Ca at the Cu/β-Si3N4 coincidence phase boundary, (111) plane of Cu against (0001) plane of β-Si3N4, one solute atom per 0.50 nm², with Si3N4 strained -0.3% and -0.3% to fit a 9:1 surface-cell match at 0° rotation | RPBE (remark: not checked against measurements; an idealized interface, with no sites tried inside the Si3N4) | segregation energy from a substitutional site in bulk Cu (negative if bound) (most stable site) -2.21 eV
Nb solute atom at the Σ3 (111) symmetric tilt grain boundary about [1-10] in fcc Cu, solute concentration at the boundary of 1 atom/0.66 nm² | r²SCAN (remark: this method missed its lab check) | segregation energy from a substitutional site in bulk Cu (negative if bound) (most stable site) -0.02 eV
F at the Cu(111)/3C-SiC(111) coincidence interface with Si-terminated SiC, one solute atom per 0.72 nm², with SiC strained -1.4% and -1.4% to fit a 13:9 surface-cell match at 13.9° rotation | RPBE (remark: not checked against measurements; an idealized interface, with no sites tried inside the SiC) | segregation energy from a substitutional site in bulk Cu (negative if bound) (most stable site) -2.25 eV
P at the coincidence interface of Cu(001) with TiN(001), one solute atom per 0.83 nm², matched at 13:9 surface cells, rotated by 33.7°, TiN strained by 1.5% and 1.5% | RPBE (remark: not checked against measurements; an idealized interface, with no sites tried inside the TiN) | segregation energy from a substitutional site in bulk Cu (negative if bound) (most stable site) -0.89 eV
Ag at the coincidence interface of Cu(111) with two sheets of 2H-MoS2, one solute atom per 1.04 nm², with MoS2 strained -0.2% and -0.2% to fit a 19:12 surface-cell match at 6.6° rotation | RPBE+D4 (remark: not checked against measurements; an idealized interface, with no sites tried inside the MoS2) | segregation energy from a substitutional site in bulk Cu (negative if bound) (most stable site) -0.31 eV
Pd at the Cu(111)/B1-TaN(111) CSL interface (Ta termination), one solute atom per 0.72 nm², with TaN strained -2.3% and -2.3% to fit a 13:9 surface-cell match at 13.9° rotation | RPBE (remark: not checked against measurements; an idealized interface, with no sites tried inside the TaN; the partner has distorted) | segregation energy from a substitutional site in bulk Cu (negative if bound) (most stable site) -0.14 eV
Sn-segregated Cu(111)/W(110) coincidence interface, most open Cu lattice site, one substitutional solute per 1.11 nm² of interface, 10:8 surface-cell coincidence, 5.3° rotation between lattices, W strain -0.3% / -2.3% | r²SCAN (remark: not checked against measurements; an idealized interface, with no sites tried inside the W) | segregation energy from a substitutional site in bulk Cu (negative if bound) -0.20 eV
Bi at the Cu(111)/N-terminated wurtzite AlN(000-1) coincidence interface, substitutional solute on the Cu sublattice at 1.5 Å from the interfacial plane, 0.72 nm² per solute, 13:9 supercell matching, rotation 13.9°, in-plane strain in AlN of -2.2% and -2.2% | r²SCAN (remark: not checked against measurements; an idealized interface, with no sites tried inside the AlN; the cell's two interfaces act on each other across the thin layer; may depend strongly on the coverage; the solute relaxes over 1 Å off that site) | segregation energy from a substitutional site in bulk Cu (negative if bound) -1.77 eV
W at the coincidence-site-lattice (CSL) interface of Cu(111) and trigonal Ta2N(0001) with Ta termination, substitution at the most compressed Cu site, coverage one solute per 0.72 nm², 13 and 9 surface cells matched, relative rotation 13.9°, Ta2N strained -1.2% and -1.2% | r²SCAN (remark: not checked against measurements; an idealized interface, with no sites tried inside the Ta2N; the solute relaxes over 1 Å off that site) | segregation energy from a substitutional site in bulk Cu (negative if bound) -0.58 eV
In at the coincidence interface of Cu(111) with two sheets of graphene, one solute atom per 0.66 nm², matched at 12:13 surface cells, rotated by 16.1°, graphene strained by -1.5% and -1.5% | RPBE+D4 (remark: not checked against measurements; an idealized interface, with no sites tried inside the graphene) | segregation energy from a substitutional site in bulk Cu (negative if bound) (most stable site) -1.13 eV
Cl-segregated Cu(111)/Mo(110) coincidence interface, most open Cu lattice site, one substitutional solute per 1.11 nm² of interface, 10:8 surface-cell coincidence, 5.3° rotation between lattices, Mo strain 0.3% / -1.7% | r²SCAN (remark: not checked against measurements; an idealized interface, with no sites tried inside the Mo) | segregation energy from a substitutional site in bulk Cu (negative if bound) -0.38 eV
Ca at the coincidence interface of Cu(111) with Ru(0001), substituting on the most open Cu site, one solute atom per 0.72 nm², matched at 13:12 surface cells, rotated by 16.1°, Ru strained by -2.7% and -2.7% | r²SCAN (remark: not checked against measurements; an idealized interface, with no sites tried inside the Ru) | segregation energy from a substitutional site in bulk Cu (negative if bound) -0.54 eV
interfacial Zn in a coherent heterostructure of Cu(111) and two h-BN layers, one solute atom per 0.66 nm², with BN strained 0.7% and 0.7% to fit a 1:1 surface-cell match at 0° rotation | RPBE+D4 (remark: not checked against measurements; an idealized interface, with no sites tried inside the BN) | segregation energy from a substitutional site in bulk Cu (negative if bound) (most stable site) -0.28 eV